Simulation summary

* FeCoSi2 in P21: PBEsol mean atomic volume 11 Å3/atom